[r2SCAN-D4//ωB97X-D3(BJ)] gas-phase dissociation Co(MeCp)(CO) → Co(MeCp) + CO (remark: not checked against measurements): BDE at 0 K = 2.67 eV
[HSE06] polar orthorhombic (Pca21) Hf0.5Zr0.5O2 with uncompensated vacancies on 1.56% of the O sites, stress-free, one quasi-random Hf16Zr16O63 cell (remark: not checked against measurements): VRH bulk modulus = 212 GPa, Hill shear modulus, GH = 113 GPa
[r2SCAN-D4//ωB97X-D3(BJ)] the gas-phase dissociative electron attachment e⁻ + InCl2(NMe2) → InCl(NMe2)⁻ + Cl (remark: not checked against measurements): reaction threshold energy from thermochemistry at 0 K = 1.18 eV
[r2SCAN-D4//ωB97X-D3(BJ)] the gas-phase dissociative electron attachment e⁻ + Si(OH)2(OEt) → Si(OH)2 + OEt⁻ (remark: not checked against measurements): reaction threshold energy from thermochemistry at 0 K = 1.41 eV
[B3LYP-D4/C-PCM] second transition state in the aqueous cleavage of the Si-N bond of Si(NH2)3-NH2 (a cluster model of silicon nitride) by water (helped by ethylenediamine), 3 further explicit waters, etchant at 1 mol/L, associative path; at this point: H transfer: internuclear distance of the scissile Si–N bond to the leaving group = 1.920 Å, abs(ν_imag) = 1012 cm-1
[HSE06 on r2SCAN geometries] amorphous In-Ga-Zn oxide (In:Ga:Zn = 5:1:6), O atom (bonded to 1 In, 1 Ga and 1 Zn; to 2 In, 1 Ga and 1 Zn without the defect; 2.60 Å from the defect) at an O vacancy holding two H (charge +2; as one H on metal and a hydroxyl; the missing O was bonded to 2 In and 1 Ga; nearest metals Ga at 1.7 Å, In at 2.1 Å, Zn at 3.2 Å, In at 3.3 Å and Zn at 3.4 Å) (remark: such values missed their lab check; a learned potential made the glass): ¹⁷O C_Q = 4.71 MHz
[HISS] O dangling bond (backed by one Si) with added H near the interface of SiO2 on Si0.75Ge0.25(001) strained to Si, 5.4 Å into the amorphous SiO2 from interface 1 (remark: one site in one model; a lower structure may be missing; the same calculation in HSE06 missed its lab check): ΔE(passivation) with H2 molecules as the source or sink of atoms, for εF at midgap in Si0.75Ge0.25 (negative values exothermic) = -2.46 eV
[GGA-PBEsol] the coincidence interface of tetragonal MoSi2(110) with Ti(0001), matched at 4:9 surface cells, rotated by 0.1°, Ti strained by 2.8% and 2.5% (remark: the same calculation in r2SCAN missed its lab check; an idealized interface; its electronic or magnetic state is unsure): interfacial work of adhesion = 4.27 J m⁻²
[r2SCAN-D4/SMD//B3LYP-D4] Si-O bond-breaking step in PSG wet etching by aqueous H3PO4 (cluster model Si(OH)3-OPO(OH)2), 3 further explicit waters, etchant at 1 mol/L, an alternative to the lowest path found, associative path (remark: this method missed its lab check): Δ‡G at 25 °C (greatest increase from the reactants or any preceding local minimum) = 40.4 kJ/mol
[CCSD(T)//ωB97X-D3(BJ)] reaction IrOBr3(g) + e⁻ → IrBr3⁺(g) + O(g) + 2e⁻ (remark: not checked against measurements; some of this molecule's thresholds have a large triples correction; a ground state's spin is unsure): reaction threshold energy from thermochemistry at 0 K = 13.25 eV
[ωB97M-V//ωB97X-D3(BJ)] breakup of the free negative ion RhBr(CO)⁻ into Rh(CO)⁻ and Br fragments (remark: not checked against measurements; unsure, as CCSD(T) disagrees): 0 K dissociation energy = 4.63 eV
[scalar-relativistic MP2] isolated neutral O–Cl atom pair, lowest electronic state found, relative to the separate atoms (remark: not checked against measurements): interatomic potential at 0.35 Å = 907.4 eV, interatomic potential at 0.4 Å = 651.2 eV, interatomic potential at 0.45 Å = 485.0 eV, interatomic potential at 0.5 Å = 372.4 eV, interatomic potential at 0.6 Å = 224.8 eV, interatomic potential at 0.7 Å = 126.3 eV
[PBEsol at r2SCAN's lattice] Si, substitutional B atom neighboring an interstitial Na atom, charge 0, C3v symmetry: shortest defect bond length d_B-Si from a single-k-point calculation in the 64-site supercell = 2.063 Å, bond length r(Na–B) at the defect centre (64-site cell, one-point Brillouin-zone sampling) = 2.355 Å
[optB88-vdW//r2SCAN+rVV10] bare Co(0001), HfCl4 adsorbed, 0.84 nm² cell (remark: not checked against measurements): adsorption energy for molecular (undissociated) adsorption, negative if favourable = -1.86 eV
[r2SCAN with semicore states] a-InGaZnO (In:Ga:Zn = 1:1:2), Ga atom (bonded to 4 O at 1.85 to 1.87 Å), defect-free, quenched sample 3 (remark: such values missed their lab check; a learned potential made the glass): ⁷¹Ga quadrupolar coupling constant C_Q = -7.9 MHz
[scalar-relativistic r2SCAN] isolated neutral Ar–Ru atom pair, lowest electronic state found, classical scattering by the repulsive part of the potential, Ar striking Ru at rest, by laboratory energy (remark: not checked against measurements): Sn at 140 eV = 219 eV Å², Sn at 419 eV = 406 eV Å², Sn at 1395 eV = 721 eV Å², Sn at 4186 eV = 1050 eV Å²
[B2GP-PLYP-D3(BJ)//ωB97X-D3(BJ)] reaction CHI(g) + e⁻ → CI⁺(g) + H(g) + 2e⁻ (remark: this method's mean absolute error is over its lab check's limit; a ground state's spin is unsure): reaction threshold energy from thermochemistry at 0 K = 11.84 eV
[r2SCAN+SOC] D023 ZrAl3 in No. 139, D023 structure (remark: not checked against measurements): a-axis ρ₀λ figure of merit in the constant-mean-free-path approximation = 16.3 ×10⁻¹⁶ Ω m², ρ₀λ product along c (constant mean free path approximation) = 30.4 ×10⁻¹⁶ Ω m², ρλ averaged over directions at constant λ = 19.3 ×10⁻¹⁶ Ω m²
[HSE06-D3(BJ)//r2SCAN+rVV10 with a CCSD(T) cluster correction] Si0.5Ge0.5(100)-(2×1), with one H on each dimer atom, etch step (*Si)Ge(OH)3 + H2O(g) → *SiH + Ge(OH)4(g) (H2O breaking the last Ge-Si back bond; once the site has reacted with 2 H2O), at the Ge that starts bonded to O at 1.78, O at 1.79, O at 1.80 and Si at 2.39 Å, whose 2.39 Å bond breaks, 1.22 nm² cell (remark: not checked against measurements; may include the relief of strain in an etched pit; one random arrangement of the alloy): E(separated products) − E(separated reactants) = 0.09 eV, ΔE_rxn from isolated reactants to adsorbed products (before desorption) = -0.39 eV, energy required to desorb the volatile reaction product = 0.48 eV
[HSE06] ZnGaInO4 in No. 10, Al incorporated on the Zn sublattice, with its cations ordered, in its lowest form at each charge (remark: not checked against measurements): charge-state +1 relaxation volume, Fermi level pinned to the valence band edge = -2.9 Å³, relaxation volume at charge +1, Fermi level at the bottom of the conduction band = 0.8 Å³, dΔE_f/dε for (001) in-plane biaxial strain (positive in tension), q = +1, εF = 0 at the VBM = 126 meV/%, rate of change of formation energy with axial tensile strain, stress applied along [100] only, charge +1, electron chemical potential at the valence band maximum = 39 meV/%
[B2GP-PLYP-D3(BJ)//ωB97X-D3(BJ)] the gas-phase dissociative ionization e⁻ + Si(GeH3)(OMe)3 → Si(OMe)3 + GeH3⁺ + 2 e⁻ (remark: not checked against measurements): reaction threshold energy from thermochemistry at 0 K = 11.23 eV
[HSE06] zinc blende BN, interstitial Cl atom, in the lowest form on its migration path (remark: not checked against measurements): charge-state +1 relaxation volume, Fermi level pinned to the valence band edge = 19.9 Å³, relaxation volume at charge +1, Fermi level at the bottom of the conduction band = 20.4 Å³
[CCSD(T)//ωB97X-D3(BJ)] gaseous SiH2(CF3), name: dihydrido(trifluoromethyl)silicon (remark: not checked against measurements): vertical ionization potential = 9.52 eV, adiabatic ionisation energy to the rearranged cation = 6.65 eV, vertical electron affinity = 1.59 eV, vertical detachment energy (VDE) of the anion = 2.85 eV
[PBE0-D3(BJ)//ωB97X-D3(BJ)] the reactant complex of the gas-phase insertion Al(CH3)2Cl + SiH2 → Al(SiH2CH3)(CH3)Cl, singlet (remark: not checked against measurements): 298 K enthalpy referenced to the isolated reactants = -133.6 kJ/mol
[r²SCAN] W substituting for Ti at the (011) twin boundary in C54 TiSi2, 0.88 solute atoms per nm², with a the shortest axis and c the longest (remark: not checked against measurements; the solute's site lies off the boundary plane): most-stable-site segregation energy, bulk TiSi2 same-site reference, negative when bound = 0.09 eV
[r²SCAN] a-InGaZnO (In:Ga:Zn = 10:1:1), Zn atom (neighbours O at 2.00, 2.02, 2.03, 2.10 and 2.17 Å; H at 1.83 Å; nearest metal Ga at 2.75 Å; 1.83 Å from the defect) at interstitial H (charge 0; as H on metal; nearest metals Zn at 1.8 Å, In at 2.4 Å, Ga at 2.7 Å, In at 3.0 Å and Ga at 3.1 Å) (remark: a learned potential made the glass; the isotropic part lacks core polarization; this form is never the stable one in HSE06): ⁶⁷Zn isotropic hyperfine parameter A_iso = -30.4 MHz, ⁶⁷Zn hyperfine principal value (smallest in magnitude) = -16.3 MHz, intermediate-magnitude ⁶⁷Zn A-tensor principal component = -35.4 MHz, principal ⁶⁷Zn hyperfine coupling constant of largest magnitude = -39.6 MHz
[r²SCAN] 4H-SiC in P63mc, B on C's site next to interstitial H, 4H polytype, charge 0, Cs symmetry, local vibrational mode: the highest of 2, mainly a stretch of B-H: anharmonic fundamental wavenumber without mode coupling = 2483 cm-1, first-overtone band position including anharmonicity = 4869 cm-1, anharmonic fundamental wavenumber with deuterium substituted for hydrogen = 1848 cm-1, anharmonic isotopic frequency ratio ν_H/νD = 1.344, relative anharmonic shift from the harmonic wavenumber = -3.8 %
[ωB97M-V//r2SCAN+rVV10 with a CCSD(T) cluster correction] α-cristobalite SiO2(101) with 2.4 OSiMe3 and 2.4 OH per nm², etch step (*O)Si(CH3)3 + FNO(g) → (*O)SiF(CH3)2 + CH3(NO)(g) (FNO replacing CH3), 1.63 nm² cell (remark: r2SCAN+rVV10 missed its lab check on barriers; a lower path may exist; a structure isn't fully relaxed): Ea,rev (from the adsorbed products) = 3.88 eV
[RPBE] the Al vacancy on Al/Mo-terminated A15 Mo3Al(211), ideal cut, lowest-energy termination (remark: not checked against measurements; its lowest form is Mo vacancy plus Mo on Al's site; this ideal face wouldn't be stable in equilibrium): effective formation energy, measured from the perfectly stoichiometric bulk crystal at 300 °C = 1.42 eV
[r2SCAN-D4//ωB97X-D3(BJ)] the gas-phase dissociative electron attachment e⁻ + InH2Br → InH2⁻ + Br (remark: not checked against measurements): reaction threshold energy from thermochemistry at 0 K = 2.37 eV
[PW6B95-D3(BJ)//ωB97X-D3(BJ)] H + SiCl4 → HCl + SiCl3 (abstraction, gas phase) (remark: the same calculation in ωB97M-V missed its lab check on activation energies): doublet TS enthalpy relative to isolated reactants (T = 298 K) = 66.7 kJ/mol
[transition-state theory on HSE06-D3(BJ)//r2SCAN+rVV10] amorphous Si3N4 surface with 4.3 NH2 nm⁻² and 4.3 NH nm⁻², reaction N-H* + MoO2(acac)2 → N-MoO2(acac)* + Hacac (MoO2(acac)2 = bis(acetylacetonato)dioxomolybdenum), 2.33 nm² cell, gas at 10 Pa (remark: r2SCAN+rVV10 missed its lab check on sticking probabilities; a lower path may exist; its edge-sharing tetrahedra may be unusually reactive; one patch of a glass that a learned potential made; the slab has a lower form): Arrhenius activation energy Ea with the adsorbed state as initial state, T = 250 °C = 0.56 eV, log10 k_fwd (k_fwd in s⁻¹, adsorbed reactant) at 250 °C = 7.2, log kb (base 10, backward reaction, s⁻¹) at 250 °C = 9.7, log10 of the reaction probability per impingement at T = 250 °C = -0.4